Computed values

| compound | space group | experiment | functional | remark | theoretical bandgap [eV] |
|---|---|---|---|---|---|
| CoRh2Zn | No. 225 | - | r²SCAN | - | 0.00 |
| Mg2S2Cl3 | No. 2 | - | r²SCAN | - | 2.45 |
| SrCa16Cu31O63F | No. 1 | - | r²SCAN+U | - | 0.40 |
| La2BeGeO6 | R-3 | - | r²SCAN | - | 4.35 |
| antifluorite Rh2As | - | - | B3LYP | - | 0.00 |
| Ag2CdGeSe4 | No. 82 | - | HSE06 | - | 1.16 |
| BaTa2Se4 | No. 60 | - | HSE06 | - | 0.91 |
| BaBeO2 | No. 64 | - | HSE06 | - | 5.58 |
| Mg2Se3S | No. 148 | - | SCAN | - | 2.21 |
| Rb13K4CuC18O18N18 | No. 5 | - | HSE06 | - | 4.94 |
| Zn3CoSe4 | No. 115 | - | HSE06 | - | 2.95 |
| NbAgZn | No. 67 | - | r²SCAN | - | 0.00 |
| Mg5Te4Se | No. 160 | - | HSE06+D3 | - | 1.63 |
| Ba2Be2Al2O7 | No. 149 | - | HSE06 | - | 5.53 |
| Li7Ti12CuB32Cl | No. 160 | - | r²SCAN | - | 0.00 |
| GaAl2Sb3 | Cc | - | G0W0 with spin-orbit coupling | - | 1.55 |
| Y2Ge3S3Br3 | No. 162 | - | HSE06 | - | 0.87 |
| SrB2Se4 | No. 66 | - | HSE06 | - | 2.56 |
| Hg3As2Se6 | No. 217 | - | r²SCAN+rVV10 | - | 1.58 |
| MgCdSn2As4 | No. 82 | - | G0W0 with spin-orbit coupling | - | 0.82 |
| B2 ScRu | - | - | r²SCAN | - | 0.00 |
| Na2SrPbSnTeSe3 | No. 160 | - | HSE06 with spin-orbit coupling | - | 1.17 |
| Li8Sn11OsBr32 | C2/m | - | HSEsol | - | 2.10 |
| Ho3Ga8 | No. 71 | - | r²SCANh | 4f levels left out | 0.00 |
| In3SbSe3 | No. 62 | - | HSE06 | - | 1.06 |
| α-Al2O3 | - | band gap 9.0 eV (sapphire, 300 K) | DD-RSH-CAM | - | 10.06 |
| MgRu4Al7 | C2 | - | r²SCAN | - | 0.00 |
| AcNb3O9 | P212121 | - | HSE06 | - | 3.65 |
| Rb2ZnZrSeS3 | No. 8 | - | HSE06 | - | 1.88 |
| Na2Ba3Sr3Ca2B6N12 | No. 2 | - | HSE06 | - | 3.40 |
| SrMn15TeS15 | No. 160 | - | HSE06 | - | 2.56 |
| Li4MgZn3N4 | P-43m | - | HSE06 | - | 2.39 |